## GeS2 (I-42d), Si substituting for S, 1 in 20
vdW-DF3-opt2 results
remark: doubtful: it relaxed to a cell whose proportions differ from the given one's by over 8%
energy of substitution: 2.01 eV

## NaAg3ZrSe4 (P-43m), Pb substituting for Na, 1 in 4
PET-OMat-S (machine-learned potential) results
energy of substitution: 2.02 eV

## HfSi₂ (hafnium disilicide) (No. 15), lead at the silicon position (next to 6 Hf and 2 Si), site fraction 1/20
PET-OMat-S (machine-learned potential) results
energy of substitution: 2.40 eV

## Zn₄Hg₂S₃Se₃ (No. 1), cadmium at the zinc position (site 2 of 4), site fraction 1/8
r2SCAN meta-GGA results
energy of substitution: 0.22 eV